trigonal V4In2CN (P-3m1, #164) / DFT-PBEsol / lattice constant a 2.987 Å / lattice constant c 13.32 Å / density 7.410 g/cm³ / mean distance to the nearest neighbour 2.224 Å / shortest distance between two atoms 1.994 Å
tetragonal NbV5Mo2 (I4/mmm, #139) / DFT-r2SCAN / lattice constant a 6.132 Å / lattice constant c 6.118 Å
YGaF6 (Fm-3m) / DFT-r2SCAN / lattice constant a 8.111 Å
Sc4SSe5 (C2/m) / DFT-r2SCAN / lattice constant a 16.61 Å / lattice constant b 3.817 Å / lattice constant c 7.738 Å
rhombohedral MgSc4ZnO8 (R3m, #160), In_Zn defect, on 1 of 4 sublattice sites / DFT-r2SCAN / lattice constant a 6.233 Å / lattice constant c 14.97 Å / mean distance from the doped site to its 4 nearest neighbours 2.185 Å / change in volume per atom 1.629 %
rhombohedral ZnIrF6 (R-3, #148), Sb_Ir defect, on 1 of 4 sublattice sites / DFT-r2SCAN / lattice constant a 5.004 Å / lattice constant c 13.86 Å / mean distance from the doped site to its 6 nearest neighbours 1.894 Å / change in volume per atom 0.770 %
tetragonal PdTeI (P42/mmc, #131), Cu_Pd defect, on 1 of 8 sublattice sites / DFT-r2SCAN / lattice constant a 7.960 Å / lattice constant c 5.728 Å / mean distance from the doped site to its 6 nearest neighbours 2.777 Å / change in volume per atom -0.011 %
tetragonal Hf2PtAl2 (P4/mbm, #127) / DFT-r2SCAN / lattice constant a 6.429 Å / lattice constant c 4.290 Å
trigonal SnP2O6F2 (P-3, #147), Ge_P defect, on 1 of 6 sublattice sites / r²SCAN+D3(BJ) / lattice constant a 5.048 Å / lattice constant c 6.717 Å / mean distance from the doped site to its 4 nearest neighbours 1.732 Å / change in volume per atom 2.501 %
monoclinic ZrTiGe2O8 (P2, #3), Al_Ge defect (site 1 of 2), on 1 of 4 sublattice sites / DFT-r2SCAN / lattice constant a 4.633 Å / lattice constant b 5.357 Å / lattice constant c 4.925 Å / mean distance from the doped site to its 6 nearest neighbours 1.919 Å / change in volume per atom 0.186 %
orthorhombic Pd3Cu4 (Fmmm, #69) / DFT-r2SCAN / lattice constant a 3.932 Å / lattice constant b 3.929 Å / lattice constant c 23.59 Å / density 10.45 g/cm³ / mean distance to the nearest neighbour 2.522 Å / mean distance from Pd to its 13 nearest neighbours 2.743 Å
tetragonal Pd2Ge (I4/mmm, #139) / DFT-r2SCAN / lattice constant a 4.000 Å / lattice constant c 6.163 Å / density 9.615 g/cm³ / mean distance to the nearest neighbour 2.525 Å / shortest distance between two atoms 2.525 Å; vs expt.: Pd2Ge (Fe2P type, P-62m): density 10.69 g/cm³ (X-ray density)